Computed values

| Formula | Space group | System | Functional | Result |
|---|---|---|---|---|
| UPdGa | P-62m | Zn substituting for Pd (next to 6 Ga and 3 U), 16.7% Zn | HSE06 | density of states within about 0.4 eV of the Fermi level 0.382 states/eV per atom; spin polarisation near the Fermi level 11.45 %; net spin moment of the cell 14.14 μB; largest spin moment on one atom 2.085 μB |
| TlPdLa | P31m, no. 157 | Hg-on-Tl substitution, 1-in-9 replacement | optPBE-vdW | density of states within about 0.4 eV of the Fermi level 0.671 states/eV per atom |
| Mg4CoRh3Si2 | Amm2 | - | PBEsol | density of states within about 0.4 eV of the Fermi level 0.457 states/eV per atom; energy of mixing from Mg2Co2Si and Mg2Rh2Si in the P4/mbm structure 7.216 meV/atom |
| SnCuAg$_2$S$_4$ | I$\bar{4}$, no. 82 | Al-on-Sn substitution, 1-in-4 replacement | r2SCAN+D3(BJ)-ATM | density of states within about 0.4 eV of the Fermi level 0.579 states/eV per atom |
| Mg2Ru2P | C2/m | - | PBEsol | density of states within about 0.4 eV of the Fermi level 0.372 states/eV per atom |
| Sc4Pd2AgIn | R-3m | - | HISS | density of states within about 0.4 eV of the Fermi level 0.486 states/eV per atom |
| YPtGa4 | P21/m | neutral Y-on-Ga antisite (5-fold site), 24-atom cell | PBEsol | density of states within about 0.4 eV of the Fermi level 0.317 states/eV per atom |
| MnZn$_2$AgS$_4$ | I$\bar{4}$2m, no. 121 | Br-on-S substitution, 1-in-16 replacement | r2SCAN | density of states within about 0.4 eV of the Fermi level 0.244 states/eV per atom; spin polarisation near the Fermi level 98.22 %; net spin moment of the cell 17 μB; largest spin moment on one atom 4.156 μB |
| Fe$_2$CaSi$_2$ | I4/mmm, no. 139 | - | PBEsol | density of states within about 0.4 eV of the Fermi level 0.878 states/eV per atom; spin polarisation near the Fermi level -38.99 %; largest spin moment on one atom 0.745 μB |
| ZrTaC2 | P3m1 | - | r2SCAN+SOC | density of states within about 0.4 eV of the Fermi level 0.249 states/eV per atom |
| Nb$_6$C$_5$N | P$\bar{3}$1m, no. 162 | neutral C self-interstitial, 36-atom host supercell | PBEsol | density of states within about 0.4 eV of the Fermi level 0.389 states/eV per atom |
| Sn$_7$Ge$_4$Si | P3m1, no. 156 | neutral Si-on-Ge antisite (site 1 of 4), 36-atom host supercell | r2SCAN+SOC | density of states within about 0.4 eV of the Fermi level 0.099 states/eV per atom |
| PdAsS | P213 | P substituting for S, 1 in 8 | PBEsol | density of states within about 0.4 eV of the Fermi level 0.427 states/eV per atom |
| HfNbCSn | P-3m1 | - | optB88-vdW | density of states within about 0.4 eV of the Fermi level 0.389 states/eV per atom |
| Fe$_2$Mg | Fd$\bar{3}$m, no. 227 | - | AM05 | density of states within about 0.4 eV of the Fermi level 1.007 states/eV per atom; spin polarisation near the Fermi level -19.23 %; largest spin moment on one atom 1.625 μB |
| Pb$_3$Zr$_5$P | P6$_3$/mcm, no. 193 | S-on-P substitution, 1-in-4 replacement | r2SCAN | density of states within about 0.4 eV of the Fermi level 0.502 states/eV per atom |